First-principles data

| compound | symmetry | system | functional | remark | result |
|---|---|---|---|---|---|
| carbon | Fd-3m | substitutional palladium, charge +2, no free-carrier scattering | r²SCAN + T-matrix and Boltzmann transport | this method missed its lab check on dopants that give free carriers | threshold defect concentration (lowering the lattice thermal conductivity at 300 K by 10%) 1.6e+18 cm⁻³; threshold defect concentration (lowering the lattice thermal conductivity at 300 K by 50%) 2.2e+19 cm⁻³ |
| wurtzite GaN | P63mc | Er on Ga's site, neutral, averaged over directions | HSE06 (partly with r²SCAN force constants) + T-matrix and Boltzmann transport | the same calculation in r2SCAN missed its lab check; from a small supercell, whose images affect the defect strongly | threshold defect concentration (lowering the lattice thermal conductivity at 300 K by 10%) 3.1e+18 cm⁻³; threshold defect concentration (lowering the lattice thermal conductivity at 300 K by 50%) 6.3e+19 cm⁻³ |
| monoclinic gallia | - | fluorine incorporated on the oxygen sublattice, threefold (two octahedral Ga neighbors) O site, charge +1, no free-carrier scattering, averaged over directions | r²SCAN + T-matrix and Boltzmann transport | this method missed its lab check on dopants that give free carriers; the defect's scattering is probably a little low | threshold defect concentration (lowering the lattice thermal conductivity at 300 K by 10%) 1.9e+20 cm⁻³ |
| 4H-silicon carbide | - | cobalt incorporated on the silicon sublattice, 4H polytype, hexagonal (h) Si site, charge -2, 3 unpaired electrons, no free-carrier scattering, averaged over directions | PBEsol (partly with r²SCAN force constants) + T-matrix and Boltzmann transport | the same calculation in r2SCAN missed its lab check on dopants that give free carriers; the defect's scattering is probably a little low; leaves out scattering by the defect's spin or reorientation; from a small supercell, whose images affect the defect strongly | threshold defect concentration (lowering the lattice thermal conductivity at 300 K by 10%) 3.5e+18 cm⁻³; threshold defect concentration (lowering the lattice thermal conductivity at 300 K by 50%) 8e+19 cm⁻³ |
| boron nitride | F-43m | cobalt incorporated on the boron sublattice, charge -1, 3 unpaired electrons, no free-carrier scattering | r²SCAN + T-matrix and Boltzmann transport | this method missed its lab check on dopants that give free carriers; the defect's scattering is probably a little low; leaves out scattering by the defect's spin or reorientation | threshold defect concentration (lowering the lattice thermal conductivity at 300 K by 10%) 3.6e+18 cm⁻³; threshold defect concentration (lowering the lattice thermal conductivity at 300 K by 50%) 6.7e+19 cm⁻³ |
| monoclinic ZrO2 | P21/c | Ga on Zr's site, charge -1, no free-carrier scattering, averaged over directions | PBEsol (partly with r²SCAN force constants) + T-matrix and Boltzmann transport | the same calculation in r2SCAN missed its lab check on dopants that give free carriers; the defect's scattering is probably a little low; the host's anharmonic force constants fit less well than usual | threshold defect concentration (lowering the lattice thermal conductivity at 300 K by 10%) 6.7e+19 cm⁻³ |
| beta-silicon nitride | P6_3/m | gallium incorporated on the silicon sublattice, charge -1, no free-carrier scattering, averaged over directions | PBEsol (partly with r²SCAN force constants) + T-matrix and Boltzmann transport | the same calculation in r2SCAN missed its lab check on dopants that give free carriers; the defect's scattering is probably a little low; this method makes the pure crystal's conductivity far too high; a defect's relative effect may be much too large | threshold defect concentration (lowering the lattice thermal conductivity at 300 K by 10%) 5.7e+18 cm⁻³; threshold defect concentration (lowering the lattice thermal conductivity at 300 K by 50%) 8.9e+19 cm⁻³ |
| silicon | - | substitutional oxygen, neutral, O relaxed off the site, like an interstitial beside a vacancy | HSE06 (partly with r²SCAN force constants) + T-matrix and Boltzmann transport | the same calculation in r2SCAN missed its lab check; from a small supercell, whose images affect the defect strongly | threshold defect concentration (lowering the lattice thermal conductivity at 300 K by 10%) 1.7e+18 cm⁻³; threshold defect concentration (lowering the lattice thermal conductivity at 300 K by 50%) 3.1e+19 cm⁻³ |
| diamond-cubic Ge | Fd-3m | Al on Ge's site, charge -1, no free-carrier scattering | HSE06 (partly with r²SCAN force constants) + T-matrix and Boltzmann transport | the same calculation in r2SCAN missed its lab check on dopants that give free carriers | threshold defect concentration (lowering the lattice thermal conductivity at 300 K by 10%) 5.5e+19 cm⁻³; threshold defect concentration (lowering the lattice thermal conductivity at 300 K by 50%) 8.6e+20 cm⁻³ |
| gallium(III) phosphide | - | gallium monovacancy (V_Ga), charge -3, no free-carrier scattering | HSE06 (partly with r²SCAN force constants) + T-matrix and Boltzmann transport | the same calculation in r2SCAN missed its lab check on dopants that give free carriers; the defect's scattering is probably a little low; the change in the bonds probably reaches beyond the atoms calculated; from a small supercell, whose images affect the defect strongly; a lower structure may have been missed; this charge state may not be the stable one | threshold defect concentration (lowering the lattice thermal conductivity at 300 K by 10%) 2e+18 cm⁻³; threshold defect concentration (lowering the lattice thermal conductivity at 300 K by 50%) 2.6e+19 cm⁻³ |
| bixbyite In2O3 | Ia-3 | interstitial Zn, charge +2, no free-carrier scattering | r²SCAN + T-matrix and Boltzmann transport | this method missed its lab check on dopants that give free carriers; the defect's scattering is probably a little low | threshold defect concentration (lowering the lattice thermal conductivity at 300 K by 10%) 1.4e+19 cm⁻³; threshold defect concentration (lowering the lattice thermal conductivity at 300 K by 50%) 2.8e+20 cm⁻³ |
| zinc-blende GeSi | F-43m | Mn on Si's site, ordered model, neutral, 3 unpaired electrons | HSE06 (partly with r²SCAN force constants) + T-matrix and Boltzmann transport | the same calculation in r2SCAN missed its lab check; leaves out scattering by the defect's spin or reorientation; rough, as its electronic state depends on the k-points; the real, disordered material conducts heat much less well | threshold defect concentration (lowering the lattice thermal conductivity at 300 K by 10%) 5.7e+17 cm⁻³; threshold defect concentration (lowering the lattice thermal conductivity at 300 K by 50%) 1.5e+19 cm⁻³ |